Calculated properties

LiK₃I₄ (Pm-3m, cubic) by PBE+D3(BJ) (remark: doubtful: the cell and its end members may not have kept one structure) → formation energy referenced to the Fm-3m phases of KI and LiI 74.15 meV atom⁻¹